Calculated properties

interfacial Si dangling bond (O₂Si back-bonds) at the Si(111)/SiO2 interface, 1.4 Å into the amorphous SiO2 from interface 1, total charge -1, reaction: Si-H + H in a bond of the channel → bare Si + H2; HISS (remark: one path at one site in one model; the bonds that change differ from those named; a lower spin state wasn't relaxed; the same calculation in HSE06 missed its lab check); forward barrier 1.94 eV; reverse barrier 0.41 eV; reaction energy (final less initial state) 1.54 eV
regular bond between Si and O near the interface of monoclinic HfO2(001) on non-crystalline SiO2, 0.6 Å into the amorphous SiO2 from interface 2, total charge 0, reaction: Si-O + H2 → Si-H + H-O; r2SCAN+rVV10 (remark: one path at one site in one model; the bonds that change differ from those named; not checked against measurements); forward barrier 3.04 eV; reverse barrier 0.87 eV; reaction energy (final less initial state) 2.16 eV